Calculated properties

CdTe (F-43m), in shear on (111) along [-1-12], other stresses relaxed by r2SCAN (remark: past the first instability in r2SCAN) => volumetric strain at a shear strain of 28% -2.0 %, volumetric strain at a shear strain of 31.5% -2.5 %, volumetric strain at a shear strain of 35% -2.8 %, volumetric strain at a shear strain of 38.5% -3.0 %, volumetric strain at a shear strain of 40.2% -2.9 %, volumetric strain at a shear strain of 42% -2.4 %
θ-TaN(0001), with a full layer of NH in the places of the next N, reaction N-Ta(NtBu)(NEt2)2* + NH2 → N-Ta(NtBu)(NEt2)(NEtCHMe)* + NH3 (hydrogen abstraction by a radical; following N-H* + Ta(NtBu)(NEt2)3 → N-Ta(NtBu)(NEt2)2* + HNEt2; the grafted Ta is bonded to one N of the surface), 0.89 nm² supercell by rev-vdW-DF2//r²SCAN+rVV10 (remark: not checked against measurements; a structure isn't fully relaxed; its electronic state is in doubt) => pre-reaction adsorption energy, negative when bound -0.38 eV, E(separated products) − E(separated reactants) -1.20 eV, ΔE_rxn from the separated reactants to the separated products, at the most favourable site found -2.39 eV, energy of reaction from isolated reactants to adsorbed products, before any product desorbs -1.36 eV
CH₂N on the (101) face of Al/Cu-terminated θ-CuAl₂ by optB88-vdW//rev-vdW-DF2 (remark: the same calculation in rev-vdW-DF2 missed its lab check) => reaction energy to form it from the gases CH₄, NH₃ and H₂ 0.88 eV
bixbyite yttria, Ti substitutional on Y, Y sublattice position coordinated by 6 O atoms, mean separation 2.28 Å, total spin magnetization 1 μB (charge state 0), 2 μB (charge state -1) by HSE06 (remark: such values missed their lab check) => lattice relaxation energy in charge state 0, starting from the relaxed structure of charge state -1 1.27 eV, Huang–Rhys factor on the q = 0 potential energy surface, starting from the q = -1 structure 21, effective phonon energy at charge 0, 0/-1 configuration coordinate 56 meV, effective phonon energy at charge -1, 0/-1 configuration coordinate 49 meV
B on Si's site with added H near the interface of HfO2 on Si(001), 0.0 Å into the amorphous HfO2 from interface 1, the upper (001) face of Si against HfO2 by HSE06 (remark: one site in one model; includes a wider rearrangement of the stack; the passivant doesn't stay bonded at the defect; not checked against measurements) => binding energy (positive = bound) relative to interstitial H located 7.9 Å into the Si, with the Fermi level at the Si valence band maximum 2.00 eV
gaseous NEtMe, name: ethylmethylaminyl radical by binary-encounter-Bethe (BEB) theory on G0W0 levels//ωB97X-D3(BJ) (remark: not checked against measurements) => total cross section for ionization by electron impact at 70 eV 11.1 Å², total cross section for ionization by electron impact at 100 eV 10.8 Å², total cross section for ionization by electron impact at 200 eV 8.60 Å², total cross section for ionization by electron impact at 500 eV 5.04 Å², total cross section for ionization by electron impact at 1000 eV 3.06 Å²
clean (111) surface of iridium, band of the Ir-F stretch of F bonded to Ir (one mode per cell) at the reacting site after the step MoF6 → MoF5* + F*, 1.0 nm² surface cell by r²SCAN+rVV10 (remark: not checked against measurements; the product may have lower forms) => out-of-plane IR intensity per cell 8.3 km/mol
rhodium metal (Fm-3m, no. 225), random substitution of rhodium by molybdenum, 5.8 defects per 100 lattice sites by r²SCAN on PBEsol geometries => N(EF) 1.1 states/(eV atom)
dissociation of adsorbed Ru(acac)2(CO)₂ into Ru(acac)(CO)₂* and acac* on ruthenium(0001) bearing a CH₃ precoverage of 5.0 nm⁻², 1.59 nm² cell, acac: acetylacetonate by harmonic transition-state theory on r²SCAN+rVV10//rev-vdW-DF2 (remark: the same calculation in rev-vdW-DF2 missed its lab check on clean surfaces' barriers; any barrier to entering the layer is left out; may be too fast, as any rise to the separated fragments isn't counted) => log10 of the reactive sticking coefficient at 300 °C, neglecting site blocking by the layer -3.6
hydroxylated monoclinic ZrO2(-111), with 4.5 bridging OH per nm², C atom (in C11H19O2; bonded to O and 2 C; one of 2 alike) of reacted 2,2,6,6-tetramethyl-3,5-heptanedione (enol) (split into C11H19O2 (on Zr) and H (on O)), coverage 0.56 per nm² by HSE06 ΔSCF on r²SCAN+rVV10 geometries (remark: its lab check passed, but had no case like this; other products may be lower; less sure, as electrons probably drifted into a level that the hole pulls down) => C 1s core ionization energy (relative to the vacuum level of the surface with no adsorbate, calibrated using one experimental peak) 291.70 eV
the gas-phase dissociation ScEt2(OH)⁺ → ScEt2⁺ (rearranged) + OH by ωB97M-V//ωB97X-D3(BJ) (remark: not checked against measurements) => dissociation energy (T = 0 K) 3.62 eV
the aqueous oxidation of the Si-B bond of SiH2(OH)-BH3⁻ (a cluster model of boron-doped silicon) by H2O2 with HCl, 3 further explicit waters, etchant at 1 mol/L, its parts already together, one-step oxidation by B3LYP-D4/C-PCM (remark: this method missed its lab check; another of the molecules may react from a side branch more easily; a lower path may exist) => ΔG at 25 °C from the lower to the upper of the two points defining the ωB97M-V barrier 95.8 kJ mol⁻¹
surface step Ti(N(CH₃)₂)2(NH₃)Cl₂* → Ti(N(CH₃)₂)2(NH₃)Cl* + Cl* on the mixed N/Ti-terminated TiN(100) surface by rev-vdW-DF2 (remark: this method missed its lab check; the top lies below the separated reactants or products) => activation barrier relative to the adsorbed reactant 0.98 eV
hydroxylated wurtzite-phase ZnO(10-10) carrying 3.0 terminal and 3.0 bridging OH with 3.0 co-adsorbed H₂O per nm², Mo atom (in F6Mo; bonded to 6 F, and to O of the surface) of reacted MoF6 (turned into F6MoO (with O from the slab, on Zn)), surface concentration Γ = 0.75 nm⁻² by r²SCAN on r²SCAN+rVV10 geometries (remark: other products may be lower) => Q_Bader of Mo (ground state) 3.01 e
polar orthorhombic (Pca21) Hf0.5Zr0.5O2 with Lu on 6.25% of the cation sites and compensating vacancies on 1.56% of the O sites, (111) film at -2% biaxial strain, one quasi-random Hf15Zr15Lu2O63 cell, uniform polarization reversal with the polar and spacer layers swapping roles by LDA (remark: the same calculation in r2SCAN+rVV10 missed its lab check; real films switch at far lower fields) => intrinsic Ec from the steepest slope of the path (forward) 8.7 MV/cm, backward-switching intrinsic Ec, from the steepest gradient of the energy–polarization path 7.2 MV/cm
amorphous In-Ga-Zn oxide (In:Ga:Zn = 1:4:1), In atom (bonded to 5 O and 1 H; to 6 O without the defect; 2.00 Å from the defect) at an O vacancy holding one H (charge -1; as H on metal; the missing O was bonded to 1 In, 1 Ga and 2 Zn; nearest metals Zn at 1.9 Å, Zn at 2.0 Å, Ga at 2.2 Å, In at 2.2 Å and Ga at 3.4 Å) by r2SCAN (remark: such values missed their lab check, which had only other elements; a learned potential made the glass; metals trap two of the electrons, and in HSE06 such forms are almost never as stable as charge +1; includes a lasting rearrangement of the glass) => C_Q(¹¹⁵In) 247 MHz, electric field gradient asymmetry parameter 0.84